DFT results

* bixbyite In2O3 in Ia-3, Hf on In's site next to Zn on In's site, charge +1, spin 1/2, on the In site with 6 O at a mean 2.19 Å and the In site with 6 O at a mean 2.19 Å, about C1 symmetry, nucleus: In with 6 O at 2.12 to 2.43 Å, 2.43 Å from the atom with the most spin: PBEsol on HSE06 geometries (remark: a lower, rearranged state exists) quadrupole coupling eQVzz/h of ¹¹⁵In -103 MHz, net spin on the atom (in its Voronoi cell) -0.001 electrons